Computed values

Q: What does ωB97M-V//ωB97X-D3(BJ) give for the gas-phase dissociation AlMe2(NHMe) → AlMe(NHMe) + CH3 (remark: not checked against measurements)?
A: The bond dissociation energy at 0 K is 3.68 eV.

Task: estimate the r2SCAN-D4//ωB97X-D3(BJ) result for the vapor-phase elimination of atomic Br from FeBr(CO)3 to give Fe(CO)3 (remark: not checked against measurements; a ground state's spin is unsure).
Answer: bond dissociation energy at 0 K 2.99 eV

Task: estimate the ωB97M-V//ωB97X-D3(BJ) result for the gas-phase dissociation POF → PO + F (remark: not checked against measurements).
Answer: bond dissociation energy at 0 K 5.68 eV

Q: What does PBE0-D3(BJ)//ωB97X-D3(BJ) give for the gas-phase dissociation SnCl4(NMe3) → SnCl3(NMe3) + Cl (remark: not checked against measurements)?
A: The bond dissociation energy at 0 K is 3.25 eV.

Q: What does r2SCAN-D4//ωB97X-D3(BJ) give for the vapor-phase elimination of atomic I from GeHI2 to give GeHI (remark: not checked against measurements)?
A: The bond dissociation energy at 0 K is 1.65 eV.

Task: estimate the PBE0-D3(BJ)//ωB97X-D3(BJ) result for the gas-phase dissociation TeMe(SH) → TeMe + SH (remark: not checked against measurements).
Answer: bond dissociation energy at 0 K 2.25 eV

Task: estimate the r2SCAN-D4//ωB97X-D3(BJ) result for the gas-phase dissociation GeH(OMe)3 → Ge(OMe)3 + H (remark: not checked against measurements).
Answer: bond dissociation energy at 0 K 3.27 eV

Q: What does CCSD(T)//ωB97X-D3(BJ) give for the vapor-phase elimination of atomic Cl from ScOCl to give ScO (remark: not checked against measurements)?
A: The bond dissociation energy at 0 K is 4.75 eV.

Q: What does ωB97M-V//ωB97X-D3(BJ) give for the gas-phase dissociation SiMeCl2 → SiMeCl + Cl (remark: not checked against measurements)?
A: The bond dissociation energy at 0 K is 3.25 eV.

Task: estimate the B2GP-PLYP-D3(BJ)//ωB97X-D3(BJ) result for the gas-phase dissociation IrCp(cod) → IrCp + cod (cod: 1,5-cyclooctadiene) (remark: not checked against measurements).
Answer: bond dissociation energy at 0 K 5.66 eV

Task: estimate the PBE0-D3(BJ)//ωB97X-D3(BJ) result for the gas-phase dissociation CH2Br2 → CH2Br + Br (remark: not checked against measurements).
Answer: bond dissociation energy at 0 K 2.72 eV

Q: What does B2GP-PLYP-D3(BJ)//ωB97X-D3(BJ) give for the gas-phase dissociation Cu(OH)(Me-amd) → Cu(OH) + Me-amd (Me-amd: N,N'-dimethylacetamidinato) (remark: not checked against measurements)?
A: The bond dissociation energy at 0 K is 2.24 eV.

Task: estimate the PBE0-D3(BJ)//ωB97X-D3(BJ) result for the gas-phase dissociation Si(SiMe3)F2 → SiF2 + SiMe3 (remark: not checked against measurements).
Answer: bond dissociation energy at 0 K 1.56 eV

Task: estimate the r2SCAN-D4//ωB97X-D3(BJ) result for the vapor-phase elimination of atomic Cl from GaCl2(OH2) to give GaCl(OH2) (remark: not checked against measurements).
Answer: bond dissociation energy at 0 K 2.55 eV

Q: What does CCSD(T)//ωB97X-D3(BJ) give for the vapor-phase elimination of atomic F from IF3 to give IF2 (remark: not checked against measurements)?
A: The bond dissociation energy at 0 K is 3.09 eV.

Q: What does r2SCAN-D4//ωB97X-D3(BJ) give for the gas-phase dissociation InH3(py) → InH2(py) + H (py: pyridine) (remark: not checked against measurements)?
A: The bond dissociation energy at 0 K is 3.01 eV.